With r2SCAN ΔSCF, we obtain for Bi on Si's site next to Zn on Si's site in diamond cubic Si [Fd-3m] (charge -1, atom: Si with 1 Zn at 2.32 Å and 3 Si at 2.33 to 2.34 Å, 2.3 Å from the defect) (remark: such values missed their lab check; one k-point can split like atoms by about 0.3 eV; the frozen core may make Si's shifts 10 to 20% too large) a core-level Si 2p binding-energy shift (relative to the perfect crystal) of -0.97 eV, an initial-state part of the Si 2p shift (relative to the perfect crystal) of -0.94 eV and a final-state (screening) part of the Si 2p shift (relative to the perfect crystal) of -0.03 eV. With r²SCAN, we obtain for the complex formed by C incorporated on the Al sublattice and C incorporated on the O sublattice in alpha-alumina [R-3c] (charge -1, C1 symmetry, local vibrational mode: the highest of 3, shared by the defect's C and C) (remark: its lab check passed, but had no case like this) an isotope shift of the harmonic wavenumber (¹³C in place of ¹²C at both of the defect's C) of -61.5 cm-1. Calculations on the gas-phase reaction GeF4(NH2Me) → GeF4 + MeNH2 with CCSD(T)//PBE0-D3(BJ) (remark: not checked against measurements) yield a bond dissociation enthalpy at 298 K of 84.6 kJ/mol. With r2SCAN+rVV10, we obtain for Al0.75Sc0.25N in the zinc blende structure with zinc occupying 4.17% of the cation sites and oxygen 4.17% of the anion sites (cell and ions relaxed to zero stress, single Al34Sc12Zn2N46O2 SQS cell) an effective coordination number of N of 3.9, a mean bond length of N of 1.934 Å, an effective coordination number of O of 3.4 and a mean bond length of O of 1.971 Å. Calculations on (dimethylamino)trimethylsilane adsorbed on a-Ta2O5 (4.7 OH/nm²) (10 Pa gas pressure, 1.27 nm² cell) with transition-state theory on optB88-vdW//r2SCAN+rVV10 (remark: not checked against measurements; one patch of a glass that a learned potential made; the slab has a lower form) yield a log10 of the equilibrium fractional coverage by the intact molecule, ignoring reactions (250 °C) of -3.6. With ωB97M-V with measured sublimation enthalpies, we obtain for the reaction MoF6(g) + 3/4 Si2H6(g) → Mo(s) + 3/2 SiF4(g) + 9/4 H2(g) (remark: this method missed its lab check) a reaction enthalpy at 298 K of -8.82 eV. Calculations on a Ga atom (neighbours O at 1.80, 1.84, 1.87 and 1.90 Å; nearest metal Zn at 2.69 Å; 2.67 Å from the defect) at an O vacancy holding two H (charge +1; as two H on metals; the missing O was bonded to 2 Ga and 1 Zn; nearest metals Ga at 1.7 Å, Zn at 1.8 Å, Ga at 2.9 Å, Zn at 3.5 Å and Zn at 3.5 Å) in amorphous gallium-zinc oxide (1:5 Ga:Zn) with r²SCAN (remark: a learned potential made the glass; this form is never the stable one in HSE06) yield a net s spin on the atom (in its PAW sphere) of -0.002 electrons, a net p spin on the atom (in its PAW sphere) of -0.002 electrons and a net d spin on the atom (in its PAW sphere) of 0.001 electrons. With LAK on r2SCAN geometries, we obtain for an O atom (bonded to 1 In, 1 Ga and 1 Zn; 3.97 Å from the defect) at interstitial H (charge -1; as a hydroxyl; nearest metals Ga at 2.3 Å, Zn at 2.6 Å, In at 2.8 Å, In at 2.8 Å and Zn at 2.9 Å) in amorphous InGaZnO4 of low density (5.53 g/cm³) (remark: such values missed their lab check; a learned potential made the glass; it may ionize in a larger cell; metals trap two of the electrons, and in HSE06 such forms are almost never as stable as charge +1; includes a lasting rearrangement of the glass) a quadrupole coupling C_Q of ¹⁷O of 3.57 MHz. Calculations on gaseous Se(vinyl)Cl (name: chloro(vinyl)selenium) with ωB97M-V//ωB97X-D3(BJ) yield a change in the cation's energy on relaxing from the neutral's geometry of -0.08 eV and a change in the anion's energy on relaxing from the neutral's geometry of -1.40 eV. Calculations on a SrTiO3-based perovskite alloy with 1 La on the Sr sublattice and 1 Al on the Ti sublattice per 4 formula units ((001) film strained to lattice-match SrVO3, minimum-energy configuration among those sampled, P2 space group) with LDA (remark: not checked against measurements; for one orientation of the dopants) yield a theoretical band gap of 2.07 eV. Calculations on the gas-phase reaction AlMe2(NMe2) → AlHMe2 + MeN=CH2 with PBE0-D3(BJ) (remark: not checked against measurements; the saddle lies below the separated products) yield an activation enthalpy at 298 K (one step) of 158.0 kJ/mol and an activation entropy at 298 K and 1 bar (one step) of -3 J/(mol K). With RPBE//r2SCAN+rVV10, we obtain for the reaction Ga(CH3)3(g) + H* → Ga(CH3)2* + CH4(g) (exchange with a surface group; the molecule's C atom bonds to the surface group's H atom, and the rest of the molecule stays on the surface) at a surface N adatom on 2×2-reconstructed GaN(0001) surface with N adatoms and H coverage (A = 1.05 nm² per surface cell) (remark: not checked against measurements) a reaction energy (from the separated reactants to the separated products) of -0.51 eV, a reaction energy (from the separated reactants to the adsorbed products, before desorption) of -0.38 eV and a desorption energy of the gaseous product of -0.13 eV. With B3LYP-D4/C-PCM with no outer waters, we obtain for [CeF(OH)(H2O)5]+ in aqueous media (distorted capped trigonal prismatic, doublet) a bond length from Ce to F of 2.227 Å, a bond length from Ce to hydroxide of 2.300 Å, a shortest bond length from Ce to water of 2.605 Å and a longest bond length from Ce to water of 2.702 Å. Calculations on the reaction RuO4 → RuO3* + O* at a full inhibitor layer of butanethiol (bound by BuSH → C4H9S* + ½ H2; 5.6 per nm²), less one molecule per cell, on bare TiN(100) slab (10 Pa gas pressure, 1.78 nm² cell) with transition-state theory on r2SCAN+rVV10 (remark: not checked against measurements; from a constrained structure, not a true saddle; its electronic state is in doubt; the inhibitors move aside, over an unknown barrier; the reference layer relaxed to a lower form; the top may be a constrained point on the way into the layer; with estimated vibrations) yield a log10 of the reverse rate constant in s⁻¹ (250 °C) of -34.0 and a log10 of the reaction probability per collision (250 °C) of -0.7. With r2SCAN+rVV10, we obtain for H2Se adsorbed on bare Ru(0001) (coverage 0.99 per nm², intact) (remark: at best metastable, as a reacted form is lower in r2SCAN+rVV10) a net Bader charge on the adsorbate of 0.15 e and a work function change on adsorption of -0.65 eV. Calculations on rock-salt MgO with 4 Be for Mg in 16 formula units (one quasi-random cell, (001) film clamped to the lattice of VN, space group P1, pseudocubic axes a ≤ b, single domain at 0 K and fixed strain) with GGA-PBEsol (remark: the same calculation in r2SCAN+rVV10 missed its lab check; r2SCAN+rVV10 misses the rise in permittivity seen in real (Be,Mg)O films) yield a mean static permittivity of 10.8, a static permittivity normal to the film of 13.3, a static permittivity along a of 8.97, a static permittivity along b of 10.1 and a static permittivity along c of 13.3. Calculations on HF adsorbed on hydroxylated monoclinic HfO2(-111), with 2.3 terminal OH and 2.3 bridging OH per nm² (coverage 0.76 per nm², intact) with HSE06-D3//r2SCAN+rVV10 (remark: not checked against measurements; at best metastable, as a reacted form is lower in r2SCAN+rVV10) yield an adsorption energy (negative if bound) of -0.64 eV. Calculations on a two-atom system of uncharged O and Hf in free space (lowest-lying electronic state obtained) with scalar-relativistic r2SCAN yield a highest occupied orbital energy (0.5 Å apart) of -3.23 eV, a highest occupied orbital energy (0.6 Å apart) of -4.28 eV, a highest occupied orbital energy (0.7 Å apart) of -3.53 eV, a highest occupied orbital energy (0.8 Å apart) of -2.47 eV, a highest occupied orbital energy (0.9 Å apart) of -3.22 eV and a highest occupied orbital energy (1 Å apart) of -3.03 eV. Calculations on polar orthorhombic (Pca21) HfO2 with Eu on 12.5% of the cation sites and compensating vacancies on 3.12% of the O sites (mechanically free, single Hf28Eu4O62 SQS, monodomain, long axis as 1, polarization as 3, sign of P taken from the fluorite reference) with HSE (remark: not checked against measurements) yield a piezoelectric constant d33 of -1.0 pm/V, a piezoelectric constant d31 of -0.8 pm/V, a piezoelectric constant d32 of -2.1 pm/V, a piezoelectric constant d15 of 0.8 pm/V, a piezoelectric constant d24 of 7.1 pm/V and a piezoelectric constant d33,f of a clamped film (along c) of -1.87 pm/V. With r2SCAN ΔSCF on r2SCAN+rVV10 geometries, we obtain for a C atom (in C4H10Al; bonded to 2 H, C and Al; C-C 1.54 Å, C-Al 1.97 Å) of the adsorbed product of the step O-H* + AlEt3 → O-AlEt2* + C2H6 on α-cristobalite SiO2(101) slab with single (Q3) silanols at a coverage of 4.9 nm⁻² (areal coverage of 0.61 per square nanometer) (remark: its lab check passed, but had no case like this; the product may have lower forms) a core-level C 1s binding energy (from the vacuum level of the adsorbate-free surface, calibrated to one measured line) of 288.95 eV. Calculations on CH3Cl adsorbed on Mo/N-terminated β-Mo2N(001) with rev-vdW-DF2 (remark: this method missed its lab check on binding energies) yield a harmonic free energy of adsorption at 10 Pa (200 °C) of 0.34 eV, a harmonic free energy of adsorption at 10 Pa (300 °C) of 0.55 eV and a harmonic free energy of adsorption at 10 Pa (400 °C) of 0.76 eV. With HSE, we obtain for Hf0.5Zr0.5O2 (polar orthorhombic, Pca2_1) co-doped with La on 12.5% and Ce on 6.25% of cation sites, with charge-compensating vacancies on 3.12% of the O sublattice (mechanically free, single Hf13Zr13La4Ce2O62 SQS, monodomain, long axis as 1, polarization as 3, sign of P taken from the fluorite reference) (remark: not checked against measurements; the polar phase is strongly distorted) a piezoelectric constant d33 of -1.2 pm/V, a piezoelectric constant d31 of -2.2 pm/V, a piezoelectric constant d32 of -1.6 pm/V, a piezoelectric constant d15 of 1.1 pm/V, a piezoelectric constant d24 of 5.3 pm/V and a piezoelectric constant d33,f of a clamped film (along c) of -2.33 pm/V. With scalar-relativistic r2SCAN, we obtain for a two-atom system of uncharged Lu and Bi in free space (projectile: Lu, target: Bi at rest, energy: lab frame, scattering: classical, potential: repulsive part, state: lowest found) (remark: not checked against measurements) a nuclear stopping cross section (at 184 eV) of 548 eV Å², a nuclear stopping cross section (at 551 eV) of 1060 eV Å², a nuclear stopping cross section (at 1837 eV) of 2070 eV Å² and a nuclear stopping cross section (at 5512 eV) of 3620 eV Å². With r2SCAN+rVV10, we obtain for Ga-for-Se substitution in a freestanding 2H-phase MoSe2 monolayer (remark: a lower bound, as the guest's own compounds aren't counted; not checked against measurements) a formation energy when neutral (Mo-rich, with Ga from solid Ga) of 2.16 eV and a formation energy when neutral (Se-rich, with Ga from solid Ga) of 3.19 eV.